Computed values

- PbS2 [I4/mcm], V_S^0 center, 24 atoms per supercell: DFT (PBEsol) average outward displacement of the defect's nearest neighbors -0.167 Å, largest displacement magnitude among host-lattice atoms 0.192 Å
- TlNaF2 [R-3m], Pb substituting for Na, 1 in 7: DFT (PBEsol) cell length a 3.448 Å, c lattice constant 19.65 Å, ⟨dNN⟩ (dopant site, 6-fold coordination) 2.441 Å
- Co2AgCu [P4mm]: DFT (PBE) atomic volume 13.0 Å3/atom
- Bi4Sb2Te9 [P-1], Ge substituting for Sb, 1 in 4: r2SCAN+rVV10 substitution energy 0.53 eV
- TiPtSi2 [Pmn21]: DFT (PBEsol) electronic density of states near the Fermi level (within about 0.4 eV) 0.422 states/eV per atom
- ZnCl2 [Pna21], (100) surface, 6.4 Å film: DFT (PBEsol) E_vac − E_CBM 3.02 eV
- Sn2GeSi9 [Cm]: DFT (PBEsol) crystal density 3.482 g/cm³, average nearest-neighbor distance 2.392 Å, cell length a 6.897 Å, unit-cell parameter b 11.95 Å, c lattice constant 6.906 Å, β (conventional cell) 109.4 degrees
- Ti3V2Si3 [P63/mcm], neutral V vacancy, 32-atom cell: DFT (PBE) electronic density of states near the Fermi level (within about 0.4 eV) 0.681 states/eV per atom